formula	space group	functional	result
MgTe	R-3m	r2SCAN+SOC	magnitude of the valence-band spin splitting 0.00 meV; spin-splitting parameter α of the valence band 0.00 eV Å; SOC-induced conduction-band spin splitting 0.00 meV; CB spin-splitting coefficient α 0.00 eV Å
GaH2(BH4)	C2/c	r2SCAN+SOC	magnitude of the valence-band spin splitting 0.00 meV; spin-splitting parameter α of the valence band 0.00 eV Å; SOC-induced conduction-band spin splitting 0.00 meV; CB spin-splitting coefficient α 0.00 eV Å
MgGeWO<sub>6</sub>	P-31c	r2SCAN+SOC	magnitude of the valence-band spin splitting 0.00 meV; spin-splitting parameter α of the valence band 0.00 eV Å; SOC-induced conduction-band spin splitting 0.00 meV; CB spin-splitting coefficient α 0.00 eV Å
RbCa<sub>2</sub>IO<sub>6</sub>	Pnnm	r2SCAN+SOC	magnitude of the valence-band spin splitting 0.00 meV; spin-splitting parameter α of the valence band 0.00 eV Å; SOC-induced conduction-band spin splitting 0.00 meV; CB spin-splitting coefficient α 0.00 eV Å
Ca<sub>6</sub>S<sub>5</sub>	C2/m	r2SCAN+SOC	magnitude of the valence-band spin splitting 0.00 meV; spin-splitting parameter α of the valence band 0.00 eV Å; SOC-induced conduction-band spin splitting 0.00 meV; CB spin-splitting coefficient α 0.00 eV Å
CoAsO<sub>4</sub>	I4<sub>1</sub>md	r2SCAN+SOC	magnitude of the valence-band spin splitting 0.00 meV; SOC-induced conduction-band spin splitting 0.00 meV
LiCuHfSe3	P21/m	r2SCAN+SOC	magnitude of the valence-band spin splitting 0.00 meV; spin-splitting parameter α of the valence band 0.00 eV Å; SOC-induced conduction-band spin splitting 0.00 meV; CB spin-splitting coefficient α 0.00 eV Å
Li<sub>2</sub>Sc(HPO<sub>4</sub>)(PO<sub>4</sub>)	P2<sub>1</sub>	r2SCAN+SOC	magnitude of the valence-band spin splitting 0.00 meV; SOC-induced conduction-band spin splitting 0.00 meV